1. Li-Ta co-doped wurtzite GaN with 4.17% Li and 4.17% Ta on the cation sites, σ = 0, single SQS configuration, Ga44Li2Ta2N48: PBEsol (remark: not checked against measurements) longitudinal acoustic velocity along c (open circuit) 7.46 km s⁻¹
2. wz-ZnO with a cation-site Cd concentration of 8.33%, (0001) film, +2% biaxial strain, one Zn44Cd4O48 SQS: PBEsol (remark: not checked against measurements; the gap is narrow, which makes responses unsure) longitudinal acoustic velocity along c (open circuit) 5.76 km s⁻¹
3. wurtzite-type ZnO substituted with lithium on 4.17% of the cation sites and compensating oxygen vacancies on 2.08% of the oxygen sites, σ = 0, single SQS configuration, Zn46Li2O47: r²SCAN (remark: not checked against measurements) longitudinal acoustic velocity along c (open circuit) 6.28 km s⁻¹
4. wz-ZnO with Ga and compensating vacancies on 12.5% and 6.25% of the cation lattice sites, respectively, σ = 0, single SQS configuration, Zn39Ga6O48: r²SCAN (remark: not checked against measurements) longitudinal acoustic velocity along c (open circuit) 5.98 km s⁻¹
5. wz-GaN with a cation-site Lu concentration of 33.3%, (0001) film, +2% biaxial strain, one Ga32Lu16N48 SQS: LDA (remark: not checked against measurements) longitudinal acoustic velocity along c (open circuit) 5.57 km s⁻¹
6. In-La co-doped wurtzite AlN with 16.7% In and 16.7% La on the cation sites, σ = 0, single SQS configuration, Al32In8La8N48: PBEsol longitudinal acoustic velocity along c (open circuit) 7.55 km s⁻¹